crystal & symmetry & system & method & remark & result \\
\hline
electron-attachment-induced cleavage of vapor-phase GeF2I2 into neutral GeF2I and the atomic iodine anion & - & - & B2GP-PLYP-D3(BJ)//ωB97X-D3(BJ) & not checked against measurements & thermochemical threshold energy at 0 K -0.35 eV \\
a parallel bilayer of WS2 in AbA BcB stacking & - & under a vertical pressure of 1 GPa, sites lettered from the bottom, anions in capitals & HSE06 on r2SCAN+rVV10 geometries & not checked against measurements & theoretical band gap 1.81 eV \\
otherwise clean (001) surface of GaAs in the β2(2×4) structure & - & reaction H2(g) + Cl* → H* + HCl(g) (exchange with a surface group; the molecule's H atom bonds to the surface group's Cl atom, and the rest of the molecule stays on the surface) at a surface Ga atom at the trench's edge, with an H-terminated As neighbour, 2.55 nm² supercell & RPBE//r2SCAN+rVV10 & not checked against measurements & adsorption energy before reaction (negative if bound) 0.08 eV; reaction energy (from the separated reactants to the separated products) 0.91 eV; reaction energy (from the separated reactants to the adsorbed products, before desorption) 0.84 eV; desorption energy of the gaseous product 0.07 eV \\
wurtzite AlN & P63mc & Be on Al's site, charge -1, no free-carrier scattering, averaged over directions & HSE06 (partly with r2SCAN force constants) + T-matrix and Boltzmann transport & the same calculation in r2SCAN missed its lab check on dopants that give free carriers; the defect's scattering is probably a little low & lattice thermal conductivity at 300 K (1e17 defects/cm³) 340 W/(m K); lattice thermal conductivity at 300 K (1e18 defects/cm³) 339 W/(m K); lattice thermal conductivity at 300 K (1e19 defects/cm³) 328 W/(m K); lattice thermal conductivity at 300 K (1e20 defects/cm³) 259 W/(m K); lattice thermal conductivity at 300 K (1e21 defects/cm³) 130 W/(m K) \\
surface-bound SiF3I on silicon-terminated Mo3Si(110) & - & - & rev-vdW-DF2 & this method missed its lab check on binding energies & harmonic free energy of adsorption at 10 Pa (200 °C) 0.73 eV; harmonic free energy of adsorption at 10 Pa (300 °C) 0.97 eV; harmonic free energy of adsorption at 10 Pa (400 °C) 1.20 eV \\
non-crystalline SiO2 with 4.1 surface OH groups per square nanometer & - & reaction O-H* + Hf(MeCp)2Me2 → O-Hf(MeCp)2Me* + CH4 (Hf(MeCp)2Me2 = dimethylbis(methylcyclopentadienyl)hafnium) at a full inhibitor layer of acetic acid (bound by AcOH + OH* → C2H3O2* + H2O; 3.4 per nm²), less one molecule per cell,, surface cell area 1.45 nm² & optB88-vdW//r2SCAN+rVV10 & not checked against measurements; an unconfirmed saddle; one patch of a glass that a learned potential made; the slab has a lower form & transition-state energy (relative to the separated reactants) -0.40 eV; activation barrier (from the adsorbed state) 0.63 eV; shift of the transition-state energy by the inhibitor (inhibited less uninhibited surface, each at its best site) 0.39 eV \\
*RuH(PF3)3 → *Ru(PF3)3 + *H over Ru(0001) & - & - & rev-vdW-DF2 & this method puts whole depositions too far uphill & reaction energy (each species adsorbed separately) -0.15 eV \\
gaseous Zr(CH2tBu)Cl3 & - & name: trichloro(neopentyl)zirconium & ωB97M-V without VV10//ωB97X-D3(BJ) & not checked against measurements & mean static electronic polarizability 21.7 Å³ \\
gaseous InH2Me & - & name: dihydrido(methyl)indium & ωB97M-V//ωB97X-D3(BJ) & - & In 5p share of the extra electron's orbital in the relaxed anion 69 %; In 5s share of the extra electron's orbital in the relaxed anion 14 %; H 1s share of the extra electron's orbital in the relaxed anion 8 %; share of the extra electron's orbital in the relaxed anion that lies outside the free atoms' occupied shells 5 %; root-mean-square radius of the extra electron's orbital in the relaxed anion 2.2 Å \\
Si0.5Ge0.5(100)-(2×1), with one F on each dimer atom & - & etch step (*Ge)2(*GeF)SiF + HF(g) → (*Ge)(*GeF)SiF2 + *GeH (HF breaking the Si-Ge back bond), at the Si that starts bonded to F at 1.59, Ge at 2.38, Ge at 2.38 and Ge at 2.46 Å, whose 2.38 Å bond breaks, 1.22 nm² cell & r2SCAN+rVV10 & its k-points omit Γ, so the gap may be too wide; one random arrangement of the alloy & theoretical gap of the thin slab with its surface states (before the step) 1.41 eV; theoretical gap of the thin slab with its surface states (at the transition state) 1.29 eV; theoretical gap of the thin slab with its surface states (with the products adsorbed) 1.50 eV \\
reaction Ti(C6H6)2* → Ti(cyclo[CCHCHCHCHCH])(C6H6)* + H* on Si-terminated C54-TiSi2(111) & - & - & r2SCAN+rVV10//rev-vdW-DF2 & this method puts whole depositions too far uphill & reaction energy (each species adsorbed separately) -0.49 eV \\
amorphous-phase InGaZnO4 & - & Ga atom (neighbours O at 1.85, 1.85, 1.87 and 1.87 Å; nearest metal Ga at 3.03 Å; 3.84 Å from the defect) at interstitial H (charge +1; as a hydroxyl; nearest metals Zn at 2.2 Å, Zn at 2.4 Å, In at 2.5 Å, Ga at 2.7 Å and Ga at 2.8 Å) & LAK on r2SCAN geometries & such values missed their lab check; a learned potential made the glass & quadrupole coupling C_Q of ⁷¹Ga 14.4 MHz; field-gradient asymmetry η 0.78 \\